1. In$_{2}$PbBr$_{6}$ (R3, rhombohedral): PBEsol+D3(BJ) (remark: doubtful: it includes the strain energy of another functional's geometry) E$_{f}$ -0.95 eV/atom
2. Zn$_{2}$SnGeAs$_{4}$ (I-4, tetragonal): DFT (PBEsol) (remark: without LO-TO splitting) maximum zone-center phonon frequency (no LO-TO splitting) 255 cm-1
3. ZnPd$_{2}$Cu (Fm-3m, cubic), biaxially strained by -1.6% in the (110) plane: r2SCAN meta-GGA atomic volume 13.3 Å3/atom
4. CdHgSeTe (R3m, rhombohedral), biaxially strained by +3% in the (0001) plane: SevenNet-l3i5+D3(BJ) (machine-learned potential) atomic volume 33.1 Å3/atom
5. HgIn$_{4}$P$_{4}$S (R3m, rhombohedral): r2SCAN meta-GGA E$_{f}$ -0.36 eV/atom
6. Zr$_{6}$Ti$_{4}$ZnAg (I4/mmm, tetragonal): PET-MAD-S 1.6 (machine-learned potential) bulk elastic modulus 88 GPa
7. Ti$_{4}$GaC$_{2}$Se (P-6m2, hexagonal): DFT (PBEsol) (remark: without LO-TO splitting) maximum zone-center phonon frequency (no LO-TO splitting) 635 cm-1
8. YRu$_{2}$Ga$_{3}$ (P6/mmm, hexagonal): HSE06 hybrid DFT E$_{f}$ -0.54 eV/atom